Simulation summary

| Formula | Symmetry | System | Method | Length of the most stretched Zn–O bond at 0% shear strain [Å] | Length of the most stretched Zn–O bond at 1.4% shear strain [Å] | Length of the most stretched Zn–O bond at 3.5% shear strain [Å] | Length of the most stretched Zn–O bond at 7% shear strain [Å] | Length of the most stretched Zn–O bond at 10.5% shear strain [Å] | Length of the most stretched Zn–O bond at 14% shear strain [Å] |
|---|---|---|---|---|---|---|---|---|---|
| hexagonal ZnO | P63mc | WZ, (0001)[1-100] shear loading, other σij = 0 | r²SCAN | 1.982 | 1.982 | 1.982 | 1.983 | 1.984 | 1.987 |